DFT results

Q: What does r2SCAN meta-GGA give for LaP4ScY2 in Imma ((001) plane strained biaxially by -1.5%)?
A: The longest Sc bond length in the first coordination shell is 2.849 Å and the relative change in the (001) interplanar spacing is 0.910 %.

Task: estimate the HSE06 hybrid DFT result for S3Sc2 in Fddd.
Answer: longest Sc bond length in the first coordination shell 2.611 Å

Q: What does r2SCAN meta-GGA give for CoScSi2Ta in C2/m ((010) plane strained biaxially by +2%)?
A: The longest Sc bond length in the first coordination shell is 3.445 Å and the relative change in the (010) interplanar spacing is -1.875 %.

Task: estimate the r2SCAN meta-GGA result for ordered Y3Sc0.5Ga0.5N4 in P2/m ((001) plane strained biaxially by -1.5%).
Answer: longest Sc bond length in the first coordination shell 2.338 Å and relative change in the (001) interplanar spacing 0.739 %

Task: estimate the r2SCAN meta-GGA result for S3Sc4 in Cmmm.
Answer: longest Sc bond length in the first coordination shell 2.575 Å

Q: What does r2SCAN meta-GGA give for ordered Ga0.4Sc0.6N in C2/m ((010) plane strained biaxially by +1%)?
A: The longest Sc bond length in the first coordination shell is 2.289 Å and the relative change in the (010) interplanar spacing is -0.767 %.

Q: What does r2SCAN meta-GGA give for Sc5Ni in C2/m (at 4 GPa)?
A: The longest Sc bond length in the first coordination shell is 3.728 Å and the relative volume change is -5.694 %.

Task: estimate the r2SCAN meta-GGA result for S4Sc3 in C2/m ((010) plane strained biaxially by -0.75%).
Answer: longest Sc bond length in the first coordination shell 2.618 Å and relative change in the (010) interplanar spacing 0.355 %

Task: estimate the r2SCAN meta-GGA result for YScNb3C4 in Cm (+1.2% biaxial strain in the (001) plane).
Answer: longest Sc bond length in the first coordination shell 2.447 Å and relative change in the (001) interplanar spacing -0.643 %

Task: estimate the r2SCAN meta-GGA result for HfRuSc in Pmmm (+1.5% axial strain in the [010] direction).
Answer: longest Sc bond length in the first coordination shell 3.252 Å and avg. transverse strain ε_T -0.498 %

Q: What does r2SCAN meta-GGA give for S2Sc4Te in Cmcm ((010) plane strained biaxially by +1.5%)?
A: The longest Sc bond length in the first coordination shell is 2.609 Å and the relative change in the (010) interplanar spacing is -1.809 %.

Task: estimate the r2SCAN meta-GGA result for Al2LaO6Sc in Imm2 ((001) plane strained biaxially by +0.8%).
Answer: longest Sc bond length in the first coordination shell 2.186 Å and relative change in the (001) interplanar spacing -0.467 %

Q: What does HSE06 hybrid DFT give for BiS3ScSe2Sn2 in Cm ((001) plane strained biaxially by +1.2%)?
A: The longest Sc bond length in the first coordination shell is 2.908 Å.

Task: estimate the DFT (PBEsol) result for C2FeSc in Amm2 ((001) plane strained biaxially by -0.8%).
Answer: longest Sc bond length in the first coordination shell 2.792 Å and relative change in the (001) interplanar spacing 0.671 %

Q: What does HSE06 hybrid DFT give for AuBaScTe3 in Cmcm ((001) plane strained biaxially by -1.6%)?
A: The longest Sc bond length in the first coordination shell is 3.038 Å and the relative change in the (001) interplanar spacing is 0.876 %.

Task: estimate the r2SCAN meta-GGA result for Y5ScSb6 in C2/m (+0.75% biaxial strain in the (001) plane).
Answer: longest Sc bond length in the first coordination shell 3.026 Å and relative change in the (001) interplanar spacing -0.679 %